Relaxed structures from a DFT study of these cases:
- Mo(CO)6 adsorbed on bare CoSi2(111), ending in a Si-Co-Si trilayer
- the reaction Mo(CO)6 → Mo(CO)5* + CO* on bare CoSi2(111), ending in a Si-Co-Si trilayer

They can include metastable forms and reference structures, such as a clean host or a free molecule. Learned potentials proposed many of the starting structures, and made any amorphous part.

A slab (C6Co27MoO6Si54), relaxed in r2SCAN+rVV10 with the first 27 atoms held:
94
Lattice="11.2586 0 0 -5.6293 9.7502 0 0 0 27.5" pbc="T T F"
Si 0 0 6
Si 3.753 0 6
Si 7.506 0 6
Si -1.876 3.25 6
Si 1.876 3.25 6
Si 5.629 3.25 6
Si -3.753 6.5 6
Si 0 6.5 6
Si 3.753 6.5 6
Co 0 2.167 6.766
Co 3.753 2.167 6.766
Co 7.506 2.167 6.766
Co -1.876 5.417 6.766
Co 1.876 5.417 6.766
Co 5.629 5.417 6.766
Co -3.753 8.667 6.766
Co 0 8.667 6.766
Co 3.753 8.667 6.766
Si 1.876 1.083 7.532
Si 5.629 1.083 7.532
Si 9.382 1.083 7.532
Si 0 4.333 7.532
Si 3.753 4.333 7.532
Si 7.506 4.333 7.532
Si -1.876 7.584 7.532
Si 1.876 7.584 7.532
Si 5.629 7.584 7.532
Si 0.003 2.164 9.042
Si 3.758 2.163 9.043
Si 7.513 2.164 9.042
Si -1.871 5.414 9.041
Si 1.88 5.415 9.042
Si 5.636 5.415 9.042
Si -3.748 8.661 9.042
Si 0.006 8.661 9.042
Si 3.758 8.664 9.04
Co 1.88 1.079 9.842
Co 5.636 1.079 9.842
Co 9.387 1.08 9.845
Co 0.003 4.331 9.844
Co 3.758 4.333 9.842
Co 7.513 4.331 9.844
Co -1.871 7.578 9.844
Co 1.882 7.581 9.845
Co 5.634 7.581 9.845
Si -1.872 3.246 10.64
Si 1.88 3.248 10.625
Si 5.635 3.248 10.626
Si -3.749 6.498 10.64
Si 0.006 6.498 10.639
Si 3.758 6.499 10.638
Si -5.626 9.747 10.638
Si -1.872 9.746 10.626
Si 1.882 9.747 10.638
Si 1.885 1.076 12.137
Si 5.642 1.076 12.138
Si 9.393 1.077 12.139
Si 0.008 4.329 12.141
Si 3.764 4.329 12.137
Si 7.519 4.329 12.141
Si -1.866 7.574 12.141
Si 1.887 7.577 12.139
Si 5.64 7.577 12.139
Co -1.867 3.246 12.937
Co 1.885 3.245 12.916
Co 5.639 3.245 12.917
Co -3.743 6.494 12.937
Co 0.008 6.494 12.937
Co 3.762 6.495 12.935
Co -5.621 9.744 12.935
Co -1.867 9.744 12.916
Co 1.886 9.744 12.935
Si 0.006 2.162 13.584
Si 3.759 2.163 13.575
Si 7.512 2.162 13.584
Si -1.87 5.413 13.604
Si 1.883 5.414 13.584
Si 5.635 5.414 13.584
Si -3.748 8.663 13.584
Si 0.007 8.663 13.584
Si 3.759 8.663 13.594
O 0.493 4.078 16.585
O 7.059 4.07 16.593
O -1.86 8.12 16.586
C -0.365 4.567 17.158
C 7.918 4.561 17.163
C -1.856 7.132 17.159
Mo -1.853 5.418 18.296
C -1.85 3.747 19.489
C -3.299 6.25 19.492
C -0.411 6.258 19.492
O 9.406 2.824 20.16
O 0.385 6.725 20.163
O 7.162 6.71 20.165

A slab (C6Co27MoO6Si54), relaxed in r2SCAN+rVV10 with the first 27 atoms held:
94
Lattice="11.2586 0 0 -5.6293 9.7502 0 0 0 27.5" pbc="T T F"
Si 0 0 6
Si 3.753 0 6
Si 7.506 0 6
Si -1.876 3.25 6
Si 1.876 3.25 6
Si 5.629 3.25 6
Si -3.753 6.5 6
Si 0 6.5 6
Si 3.753 6.5 6
Co 0 2.167 6.766
Co 3.753 2.167 6.766
Co 7.506 2.167 6.766
Co -1.876 5.417 6.766
Co 1.876 5.417 6.766
Co 5.629 5.417 6.766
Co -3.753 8.667 6.766
Co 0 8.667 6.766
Co 3.753 8.667 6.766
Si 1.876 1.083 7.532
Si 5.629 1.083 7.532
Si 9.382 1.083 7.532
Si 0 4.333 7.532
Si 3.753 4.333 7.532
Si 7.506 4.333 7.532
Si -1.876 7.584 7.532
Si 1.876 7.584 7.532
Si 5.629 7.584 7.532
Si 0.003 2.187 9.05
Si 3.757 2.166 9.038
Si 7.512 2.164 9.038
Si -1.869 5.418 9.03
Si 1.871 5.417 9.03
Si 5.633 5.413 9.038
Si 0.006 8.662 9.028
Si -3.731 8.653 9.051
Si 3.731 8.652 9.052
Co 1.885 1.08 9.828
Co 5.638 1.076 9.829
Co 9.384 1.08 9.831
Co 3.75 4.336 9.827
Co 7.518 4.333 9.836
Co 5.63 7.576 9.829
Co 0 4.361 9.879
Co -1.843 7.569 9.874
Co 1.847 7.564 9.88
Si -1.869 3.245 10.643
Si 1.876 3.249 10.626
Si 5.632 3.249 10.584
Si -3.747 6.498 10.611
Si 3.752 6.499 10.628
Si -5.627 9.747 10.608
Si -1.872 9.747 10.633
Si 1.881 9.748 10.635
Si -0.003 6.494 10.716
Si 1.889 1.076 12.117
Si 5.626 1.097 12.109
Si 9.383 1.073 12.123
Si 3.769 4.32 12.107
Si 7.509 4.311 12.121
Si 5.636 7.57 12.125
Si -0.002 4.363 12.183
Si -1.852 7.577 12.173
Si 1.846 7.573 12.178
Co 7.502 0.01 12.933
Co -1.854 3.229 12.941
Co 5.634 3.239 12.867
Co 1.873 3.251 12.916
Co -3.733 6.496 12.895
Co 3.742 6.501 12.921
Co -1.874 9.747 12.932
Co 5.632 9.74 12.898
Co -0.027 6.498 13.301
Si 0.018 2.13 13.548
Si 5.627 5.411 13.547
Si 3.747 2.176 13.572
Si 7.53 2.189 13.618
Si 1.959 5.363 13.589
Si -3.773 8.669 13.571
Si 3.76 8.67 13.552
Si 0.005 8.787 13.597
Si -1.982 5.313 13.661
C 0.014 6.672 15.027
Mo 8.966 3.356 15.883
C 9.336 1.348 16.166
C 6.977 2.941 16.15
C -0.289 3.731 16.215
C -2.786 5.32 16.205
O 0.038 6.78 16.176
O 9.508 0.28 16.529
O 5.926 2.717 16.545
O 0.771 3.895 16.607
O -3.102 6.338 16.627
C 8.956 3.332 17.866
O 8.944 3.323 19.01

A slab (C6Co27MoO6Si54), relaxed in r2SCAN+rVV10 with the first 27 atoms held:
94
Lattice="11.2586 0 0 -5.6293 9.7502 0 0 0 27.5" pbc="T T F"
Si 0 0 6
Si 3.753 0 6
Si 7.506 0 6
Si -1.876 3.25 6
Si 1.876 3.25 6
Si 5.629 3.25 6
Si -3.753 6.5 6
Si 0 6.5 6
Si 3.753 6.5 6
Co 0 2.167 6.766
Co 3.753 2.167 6.766
Co 7.506 2.167 6.766
Co -1.876 5.417 6.766
Co 1.876 5.417 6.766
Co 5.629 5.417 6.766
Co -3.753 8.667 6.766
Co 0 8.667 6.766
Co 3.753 8.667 6.766
Si 1.876 1.083 7.532
Si 5.629 1.083 7.532
Si 9.382 1.083 7.532
Si 0 4.333 7.532
Si 3.753 4.333 7.532
Si 7.506 4.333 7.532
Si -1.876 7.584 7.532
Si 1.876 7.584 7.532
Si 5.629 7.584 7.532
Si 0.005 2.163 9.041
Si 3.758 2.163 9.042
Si 7.511 2.163 9.041
Si -1.873 5.413 9.042
Si 1.883 5.413 9.042
Si 5.635 5.414 9.042
Si -3.748 8.664 9.041
Si 0.005 8.665 9.043
Si 3.759 8.664 9.041
Co 1.881 1.079 9.844
Co 5.635 1.082 9.845
Co 9.388 1.08 9.844
Co 0.005 4.33 9.842
Co 3.76 4.329 9.846
Co 7.509 4.329 9.845
Co -1.872 7.58 9.842
Co 1.882 7.581 9.842
Co 5.634 7.581 9.844
Si -1.872 3.247 10.633
Si 1.881 3.247 10.632
Si 5.634 3.247 10.644
Si -3.748 6.497 10.633
Si 0.005 6.497 10.632
Si 3.758 6.497 10.633
Si -5.625 9.747 10.638
Si -1.872 9.748 10.632
Si 1.881 9.748 10.633
Si 1.886 1.076 12.139
Si 5.64 1.08 12.142
Si 9.394 1.076 12.139
Si 0.01 4.326 12.136
Si 3.766 4.326 12.142
Si 7.514 4.325 12.142
Si -1.867 7.578 12.136
Si 1.888 7.578 12.136
Si 5.64 7.578 12.139
Co -1.867 3.245 12.927
Co 1.885 3.244 12.925
Co 5.639 3.244 12.946
Co -3.744 6.494 12.926
Co 0.009 6.494 12.928
Co 3.762 6.495 12.927
Co -5.62 9.744 12.935
Co -1.867 9.744 12.926
Co 1.886 9.744 12.927
Si 0.006 2.164 13.589
Si 3.756 2.161 13.59
Si 7.514 2.161 13.592
Si -1.869 5.413 13.579
Si 1.882 5.413 13.579
Si 5.635 5.416 13.591
Si -3.745 8.662 13.589
Si 0.006 8.662 13.579
Si 3.757 8.662 13.59
O 5.624 0.54 16.616
O 3.29 4.566 16.608
O 7.939 4.591 16.621
C 5.623 1.521 17.2
C 4.14 4.079 17.195
C 7.095 4.092 17.207
Mo 5.615 3.229 18.344
C 4.158 2.389 19.519
C 5.596 4.897 19.542
C 7.051 2.389 19.551
O 3.345 1.925 20.172
O 7.842 1.923 20.229
O 5.58 5.82 20.213

A slab (C6Co27MoO6Si54), relaxed in r2SCAN+rVV10 with the first 27 atoms held:
94
Lattice="11.2586 0 0 -5.6293 9.7502 0 0 0 27.5" pbc="T T F"
Si 0 0 6
Si 3.753 0 6
Si 7.506 0 6
Si -1.876 3.25 6
Si 1.876 3.25 6
Si 5.629 3.25 6
Si -3.753 6.5 6
Si 0 6.5 6
Si 3.753 6.5 6
Co 0 2.167 6.766
Co 3.753 2.167 6.766
Co 7.506 2.167 6.766
Co -1.876 5.417 6.766
Co 1.876 5.417 6.766
Co 5.629 5.417 6.766
Co -3.753 8.667 6.766
Co 0 8.667 6.766
Co 3.753 8.667 6.766
Si 1.876 1.083 7.532
Si 5.629 1.083 7.532
Si 9.382 1.083 7.532
Si 0 4.333 7.532
Si 3.753 4.333 7.532
Si 7.506 4.333 7.532
Si -1.876 7.584 7.532
Si 1.876 7.584 7.532
Si 5.629 7.584 7.532
Si 3.782 2.107 9.009
Si -0.034 2.15 9.022
Si 7.509 2.179 9.049
Si 1.879 5.44 9.028
Si 5.687 5.471 9.037
Si -3.74 8.632 9.009
Si 3.74 8.693 9.044
Si -1.865 5.408 9.054
Si -0.012 8.663 9.052
Co 1.851 1.018 9.795
Co 5.627 1.082 9.843
Co 3.82 4.33 9.753
Co 9.383 1.096 9.913
Co 0.046 4.312 9.943
Co 7.508 4.353 9.867
Co -1.885 7.57 9.852
Co 1.881 7.574 9.915
Co 5.635 7.646 9.879
Si 1.97 3.193 10.253
Si 3.798 6.477 10.471
Si 7.484 0.02 10.625
Si 5.628 3.252 10.62
Si 9.346 3.269 10.646
Si -1.896 9.748 10.605
Si 11.229 0.027 10.683
Si -0.04 6.531 10.658
Si 7.484 6.521 10.667
Si 3.67 4.377 12.042
Si 1.787 1.097 12.052
Si 5.564 1.127 12.128
Si -1.951 7.64 12.14
Si 9.327 1.13 12.217
Si 7.397 4.375 12.167
Si -0.251 4.512 12.206
Si 1.688 7.668 12.212
Si 5.554 7.682 12.182
Co 1.639 3.389 12.4
Co 3.611 6.555 12.723
Co 3.643 0.116 12.893
Co 7.432 0.063 12.909
Co 5.441 3.293 12.934
Co 9.279 3.302 12.956
Co -0.118 6.58 13.007
Co 7.381 6.563 12.976
Co -0.04 0.107 13.262
Si 7.355 2.252 13.549
Si 0.001 2.363 13.517
Si 1.783 5.405 13.536
Si 5.483 5.478 13.496
Si 3.609 8.645 13.538
Si 3.465 2.308 13.552
Si -3.742 8.683 13.579
Si -0.14 8.767 13.604
Si -2.027 5.508 13.655
C 1.835 3.06 14.37
O 1.871 4.336 14.912
C 5.03 9.522 14.943
O 4.059 8.783 15.301
Mo 0.682 1.302 15.804
C 2.459 0.232 16.108
C -0.969 2.424 16.154
O 9.412 3.033 16.568
O -2.263 9.507 16.619
C 1.466 2.578 17.188
C 0.042 0.183 17.332
O 1.861 3.287 17.985
O 5.253 9.301 18.187

A slab (C6Co27MoO6Si54), relaxed in r2SCAN+rVV10 with the first 27 atoms held:
94
Lattice="11.2586 0 0 -5.6293 9.7502 0 0 0 27.5" pbc="T T F"
Si 0 0 6
Si 3.753 0 6
Si 7.506 0 6
Si -1.876 3.25 6
Si 1.876 3.25 6
Si 5.629 3.25 6
Si -3.753 6.5 6
Si 0 6.5 6
Si 3.753 6.5 6
Co 0 2.167 6.766
Co 3.753 2.167 6.766
Co 7.506 2.167 6.766
Co -1.876 5.417 6.766
Co 1.876 5.417 6.766
Co 5.629 5.417 6.766
Co -3.753 8.667 6.766
Co 0 8.667 6.766
Co 3.753 8.667 6.766
Si 1.876 1.083 7.532
Si 5.629 1.083 7.532
Si 9.382 1.083 7.532
Si 0 4.333 7.532
Si 3.753 4.333 7.532
Si 7.506 4.333 7.532
Si -1.876 7.584 7.532
Si 1.876 7.584 7.532
Si 5.629 7.584 7.532
Si 7.51 2.138 9.039
Si -1.904 5.38 9.03
Si 1.892 5.391 9.038
Si -3.764 8.694 9.021
Si -0.02 8.725 9.012
Si 3.807 8.71 9.02
Si -0.003 2.18 9.061
Si 3.747 2.164 9.059
Si 5.65 5.371 9.054
Co 1.906 7.642 9.745
Co -1.914 7.59 9.785
Co 5.668 7.571 9.802
Co 1.871 1.074 9.856
Co 5.624 1.082 9.862
Co 9.392 1.079 9.87
Co 7.52 4.286 9.905
Co 3.751 4.34 9.975
Co -0.009 4.372 9.977
Si 0.022 6.6 10.276
Si 3.759 6.574 10.413
Si 7.512 6.472 10.565
Si -1.879 9.722 10.621
Si 1.879 9.734 10.627
Si 5.631 9.713 10.638
Si 1.876 3.184 10.665
Si 5.649 3.197 10.69
Si 9.375 3.185 10.699
Si 1.839 7.435 12.018
Si 5.655 7.441 12.08
Si -1.904 7.48 12.061
Si 1.894 0.932 12.154
Si 9.355 0.94 12.168
Si 5.639 0.967 12.15
Si -0.003 3.983 12.248
Si 7.529 4.15 12.205
Si 3.777 4.052 12.282
Co -0.062 6.171 12.425
Co 3.737 6.289 12.631
Co 7.563 6.345 12.862
Co 1.821 9.509 12.937
Co -1.828 9.554 12.926
Co 5.612 9.561 12.935
Co 1.883 3.053 12.982
Co 5.672 3.082 13.02
Co 9.372 3.102 13.052
Si 1.844 5.297 13.42
Si 5.626 5.322 13.455
Si 3.739 8.436 13.457
Si -3.764 8.532 13.499
Si 7.54 1.918 13.64
Si -0.021 8.29 13.593
Si -0.002 1.927 13.655
Si 3.747 1.945 13.666
Si -1.78 5.324 13.734
C -0.095 6.489 14.407
O 1.116 5.926 14.836
C 8.042 4.929 16.219
O 7.093 4.292 16.299
Mo -1.527 6.053 16.375
C -2.629 7.781 16.446
C -0.415 4.333 16.588
O -3.239 8.721 16.678
O 0.18 3.386 16.808
C 0.085 7.207 17.019
O 0.924 7.846 17.443
C -1.948 5.866 18.318
O -2.183 5.737 19.431

A slab (C6Co27MoO6Si54), relaxed in r2SCAN+rVV10 with the first 27 atoms held:
94
Lattice="11.2586 0 0 -5.6293 9.7502 0 0 0 27.5" pbc="T T F"
Si 0 0 6
Si 3.753 0 6
Si 7.506 0 6
Si -1.876 3.25 6
Si 1.876 3.25 6
Si 5.629 3.25 6
Si -3.753 6.5 6
Si 0 6.5 6
Si 3.753 6.5 6
Co 0 2.167 6.766
Co 3.753 2.167 6.766
Co 7.506 2.167 6.766
Co -1.876 5.417 6.766
Co 1.876 5.417 6.766
Co 5.629 5.417 6.766
Co -3.753 8.667 6.766
Co 0 8.667 6.766
Co 3.753 8.667 6.766
Si 1.876 1.083 7.532
Si 5.629 1.083 7.532
Si 9.382 1.083 7.532
Si 0 4.333 7.532
Si 3.753 4.333 7.532
Si 7.506 4.333 7.532
Si -1.876 7.584 7.532
Si 1.876 7.584 7.532
Si 5.629 7.584 7.532
Si 0.012 2.133 9.046
Si 3.758 2.151 9.038
Si 1.865 5.429 9.038
Si 5.647 5.431 9.036
Si -1.883 5.451 9.042
Si -3.759 8.655 9.03
Si 0.002 8.66 9.034
Si 3.761 8.663 9.033
Si 7.5 2.142 9.052
Co 9.39 1.067 9.838
Co -0.018 4.329 9.802
Co 3.76 4.337 9.816
Co 7.521 4.337 9.82
Co 1.881 7.588 9.837
Co 5.633 7.583 9.842
Co 1.909 1.052 9.907
Co 5.607 1.056 9.912
Co -1.879 7.614 9.873
Si 1.871 3.263 10.494
Si 5.639 3.262 10.529
Si 9.38 3.234 10.607
Si -3.75 6.498 10.636
Si -0.001 6.498 10.591
Si 3.76 6.51 10.618
Si 1.889 9.741 10.64
Si -1.869 9.728 10.71
Si 5.627 9.736 10.652
Si 9.389 1.052 12.127
Si -0.022 4.319 12.086
Si 7.522 4.336 12.108
Si 3.76 4.383 12.094
Si 1.902 7.562 12.122
Si 5.62 7.564 12.123
Si 1.914 1.005 12.22
Si 5.618 1.019 12.228
Si -1.875 7.607 12.185
Co 1.865 3.226 12.738
Co 5.628 3.237 12.786
Co 9.383 3.234 12.903
Co -3.738 6.485 12.929
Co -0.002 6.476 12.863
Co 3.755 6.489 12.934
Co 1.886 9.723 12.939
Co 5.635 9.734 12.955
Co -1.851 9.73 13.372
Si -0.007 2.167 13.518
Si 7.513 2.167 13.499
Si 3.733 2.302 13.474
Si -1.861 5.377 13.545
Si 1.861 5.376 13.48
Si 5.642 5.396 13.544
Si -3.851 8.588 13.629
Si 0.109 8.563 13.641
Si 3.761 8.65 13.611
C 3.78 0.772 14.958
O 3.621 2.012 15.249
C 0.714 7.859 16.102
O 1.658 7.232 16.26
C -2.166 7.305 16.383
Mo -0.995 9.017 16.353
C 5.883 0.876 16.629
O -2.772 6.375 16.639
O 6.58 1.741 16.88
C 2.985 0.133 17.194
O 2.069 0.564 17.717
C -0.566 8.683 18.282
O -0.325 8.556 19.391

A slab (C6Co27MoO6Si54), relaxed in r2SCAN+rVV10 with the first 27 atoms held:
94
Lattice="11.2586 0 0 -5.6293 9.7502 0 0 0 27.5" pbc="T T F"
Si 0 0 6
Si 3.753 0 6
Si 7.506 0 6
Si -1.876 3.25 6
Si 1.876 3.25 6
Si 5.629 3.25 6
Si -3.753 6.5 6
Si 0 6.5 6
Si 3.753 6.5 6
Co 0 2.167 6.766
Co 3.753 2.167 6.766
Co 7.506 2.167 6.766
Co -1.876 5.417 6.766
Co 1.876 5.417 6.766
Co 5.629 5.417 6.766
Co -3.753 8.667 6.766
Co 0 8.667 6.766
Co 3.753 8.667 6.766
Si 1.876 1.083 7.532
Si 5.629 1.083 7.532
Si 9.382 1.083 7.532
Si 0 4.333 7.532
Si 3.753 4.333 7.532
Si 7.506 4.333 7.532
Si -1.876 7.584 7.532
Si 1.876 7.584 7.532
Si 5.629 7.584 7.532
Si 7.521 2.135 9.044
Si 0.007 2.171 9.024
Si 3.736 2.159 9.025
Si 1.879 5.404 9.029
Si 5.628 5.414 9.048
Si -3.748 8.702 9.046
Si -0.011 8.681 9.029
Si 3.752 8.669 9.032
Si -1.863 5.407 9.05
Co 5.61 1.084 9.838
Co 3.751 4.313 9.839
Co 7.514 4.302 9.828
Co -1.878 7.601 9.837
Co 1.868 7.588 9.804
Co 1.866 1.107 9.905
Co 9.423 1.061 9.882
Co 0.018 4.323 9.864
Co 5.635 7.612 9.86
Si 3.742 6.496 10.549
Si 7.513 6.484 10.541
Si 7.503 0.001 10.576
Si -1.861 3.237 10.637
Si 5.63 3.239 10.638
Si -0.003 6.496 10.608
Si 3.747 0.006 10.66
Si 1.885 3.265 10.673
Si -5.61 9.748 10.697
Si 5.622 1.068 12.117
Si 0.027 4.341 12.147
Si 3.76 4.327 12.113
Si 7.523 4.269 12.117
Si -1.852 7.58 12.114
Si 1.827 7.602 12.058
Si 9.417 1.041 12.187
Si 1.869 1.131 12.188
Si 5.625 7.592 12.156
Co 7.508 6.438 12.802
Co 3.742 6.506 12.81
Co 7.5 0.002 12.852
Co -1.842 3.214 12.941
Co -0.019 6.507 12.919
Co 3.714 0.019 12.992
Co 5.625 3.239 12.952
Co 1.92 3.317 13.209
Co -5.591 9.716 13.236
Si -1.884 5.392 13.53
Si 5.619 5.415 13.498
Si 1.88 5.587 13.528
Si -3.678 8.503 13.51
Si 3.845 2.136 13.602
Si -0.017 2.201 13.622
Si 7.503 2.155 13.572
Si 3.621 8.595 13.567
Si 0.019 8.675 13.562
C 2.17 3.63 14.902
C 5.17 9.251 14.914
O 4.082 8.757 15.331
Mo 1.487 0.101 15.64
C -3.075 8.159 15.883
O 2.353 3.819 16.03
C 0.392 1.772 16.297
O -2.457 7.267 16.265
C 3.069 0.926 16.665
O -0.177 2.504 16.966
C -4.993 9.081 17.236
O 3.892 1.355 17.328
O 5.755 8.564 18.117
